DFT results

ordered HgAs1.5P0.5 in Cm
functional: Boltzmann equation in r2SCAN+rVV10
r2SCAN BTE coherent share of κ_lat at room temperature: 1.00 %
mean relative phonon linewidth at room temperature (BTE, r2SCAN): 1.20 %

BaCdPbP2 in R-3m, (0001) surface
functional: r²SCAN
surface energy: 0.12 J/m2

PbGe2O6 in P-31m
functional: r2SCAN+rVV10
total magnetic moment per atom: 0.00 μ_B/atom

Sr4Ta3VO12 in C2/m, (112) surface
functional: r²SCAN
surface energy: 1.21 J/m2